Calculated properties

Within r2SCAN molecular dynamics, the recoil ejection of SiF from the surface of initially bare β-Si3N4(10-10), then modified (added HF: 0.8 per nm²) (1.32 nm² cell, 0 K, one simulation of a 15.37 eV kick along the outward normal to the whole SiF unit, which is anchored by 3 Si-N bonds and whose Si sits 1.58 Å below the top atom) is found to have a vertical displacement of SiF at 6.87 fs of 0.53 Å, a vertical displacement of SiF at 14.23 fs of 1.01 Å, a vertical displacement of SiF at 24.31 fs of 1.51 Å, a vertical displacement of SiF at 37.81 fs of 2.03 Å, a vertical displacement of SiF at 52.81 fs of 2.51 Å and a vertical displacement of SiF at 72.31 fs of 3.00 Å.
Within HSE06-D3(BJ)//r2SCAN+rVV10 with a ωB97M-V cluster correction, the etch step (*O)SiF(CH3)2 + HF(g) → *OH + SiF2(CH3)2(g) (HF breaking the last Si-O back bond) on α-cristobalite SiO2(101) surface with 4.9 single silanols/nm² (computational cell spanning 1.63 nm² in the surface plane) (remark: r2SCAN+rVV10 missed its lab check on barriers) is found to have a forward barrier from the adsorbed state of 1.30 eV, an energy of the transition state with respect to the infinitely separated reactants of 0.66 eV and an Ea,rev (from adsorbed products) of 1.13 eV.
Within TASK on r2SCAN geometries, heavily doped AlAs (F-43m) with 3.12% substitution of Al by Cd ([Cd] = 6.8×10²⁰ cm⁻³) (periodic charge-neutral doping, pristine r2SCAN lattice constants, SOC not included) (remark: the same calculation in HSE06 missed its lab check) is found to have an optical effective mass of the undoped host at the same hole concentration in the rigid-band approximation of 0.554 m_0 and an unscreened plasma energy Ep for an equal density of holes in the frozen band structure of the undoped crystal of 1.30 eV.
Within r2SCAN+rVV10, 4H-SiC(000-1), with one H on each top C atom, after adsorbing 8.1 H per nm² (0.98 nm² cell) (remark: a rebuilt layer, which a real surface needn't reach; on the hexagonally stacked one of this polytype's two terraces; this method missed its lab check on level shifts) is found to have a modification-induced vacuum level shift, measured against the potential deep inside the slab of 0.60 eV.
Within PBEsol, the band of the symmetric Co-Mo stretch of Mo bonded to Cl, four Co and two O (mixed with the motion of the slab's own bonds; one mode per cell) at the reacting site after the step MoO2Cl2 → MoO2Cl* + Cl* on bare Co(0001) (0.8 nm² cell) (remark: the product may have lower forms) is found to have an average length of the stretching bonds of 2.287 Å.
Within r2SCAN+rVV10, a loss peak (mostly the rock of CH3 bonded to N) in the infrared difference spectrum (after less before, reacting groups only, field normal to the surface, 20 cm-1 line width) of the step NMe2* + H* → HNMe2 (earlier: HNMe2 dissociates at a bond to H) on pristine Mo(110) (cell covering 1.1 square nanometres) (remark: such values missed their lab check in r2SCAN+rVV10; the product may have lower forms) is found to have a harm. freq. of 1197 cm-1.
A Ge_Zn center in cubic ZnS was studied in HSE06 (remark: a charge may not be stable), where its full width at half maximum of the emission band at 300 K for hole capture at charge 0 equals 0.43 eV.
W_i in a-Si:H ([H] = 10 at.%) (average of the lowest-energy sites of the cells) was studied in PBEsol on r2SCAN geometries (remark: not checked against measurements; a learned potential made the glass; this method may prefer other sites; charge or spin leaves the guest in some cells), where its (+/0) charge transition level above the VBM equals 0.21 eV.
Within LAK on r2SCAN geometries, an O atom (bonded to 2 In and 2 Zn at 1.92 to 2.15 Å) in a-In–Ga–Zn–O with cation ratio In:Ga:Zn = 2:3:1 (non-defective cell, melt-quench realization 8) (remark: such values missed their lab check; a learned potential made the glass) is found to have a C_Q (e²qQ/h) of ¹⁷O of -2.21 MHz.
Within LC-ωPBE-D3(BJ)/SMD//B3LYP-D4, the aqueous cleavage of the In-P bond of In(OH)2(H2O)-PH2 (a cluster model of InP) by water (6 further explicit waters, in pure water, hydrolysis) (remark: this method missed its lab check; in ωB97M-V/SMD it lies below a neighboring minimum, so is no barrier from that side; includes the metal's uptake of water; the metal may hold too few waters) is found to have a ΔG_TS2 relative to the free reactants (In-P breaking, T = 25 °C) of 11.0 kJ mol⁻¹.
Na solute in Nb2N in No. 162 (rich limits from the elemental reference phases or the onset of spontaneous vacancy formation, neglecting secondary compound phases) was studied in PBEsol on r2SCAN geometries (remark: the same calculation in r2SCAN missed its lab check), where its equilibrium Ea for Nb-vacancy-assisted diffusion from the ground-state site, Nb-rich equals 6.49 eV and its equilibrium Ea for Nb-vacancy-assisted diffusion from the ground-state site, N-rich equals 4.88 eV.
Within RPBE//rev-vdW-DF2, SiH3 adsorbed on Si-terminated IrSi(011) (b < a < c) precovered with 15.3 Si nm⁻² (1.57 nm² of surface per periodic cell) (remark: the same calculation in rev-vdW-DF2 missed its lab check on clean surfaces; the layer is metastable) is found to have a formation energy ΔEf with respect to gaseous SiH4 and H2 of -0.57 eV.
tetragonal (P42/nmc) HfO2 doped with 12.5 at.% Ce (cation basis) (on a (001) polar-phase template at 0% epitaxial strain, in its own energetically favored orientation, one Hf28Ce4O64 quasirandom configuration) was studied in r2SCAN+rVV10 (remark: this method missed its lab check; the tetragonal cell is distorted, and is tetragonal only on average), where its energy difference from the polar Pca2_1 film, E − E_film(Pca2_1) equals 53.5 meV per formula unit.
An O atom (bonded to 3 In; 2.81 Å from the defect) at an O vacancy (charge 0; the missing O was bonded to 2 In and 1 Ga; nearest metals In at 1.6 Å, Ga at 1.7 Å, In at 2.2 Å, In at 3.1 Å and Zn at 3.5 Å) in amorphous In-Ga-Zn oxide (In:Ga:Zn = 3:1:1) was studied in r2SCAN (remark: such values missed their lab check; a learned potential made the glass), where its C_Q (e²qQ/h) of ¹⁷O equals 5.83 MHz and its η (EFG) equals 0.10.
Se on As's site next to interstitial H in zinc-blende GaAs in F-43m (charge +1, spin 1/2, about C3v symmetry, nucleus: As with 4 Ga at 2.42 to 2.45 Å, 4.61 Å from the atom with the most spin, mean of 3 alike) was studied in PBEsol on HSE06 geometries (remark: this charge is never the stable one), where its ⁷⁵As NQCC equals -8.31 MHz and its site spin magnetisation (Voronoi-cell integration) equals 0.037 electrons.
A Zn atom (bonded to 4 O; to 5 O without the defect; 3.97 Å from the defect) at interstitial H (charge -1; as H on metal; nearest metals Ga at 1.6 Å, Zn at 1.7 Å, Zn at 2.7 Å, Ga at 2.7 Å and Ga at 3.2 Å) in amorphous Ga-Zn oxide (Ga:Zn = 1:1) was studied in LAK on r2SCAN geometries (remark: such values missed their lab check; a learned potential made the glass; usually not the lowest form at this charge; includes a lasting rearrangement of the glass), where its ⁶⁷Zn C_Q equals 15.0 MHz.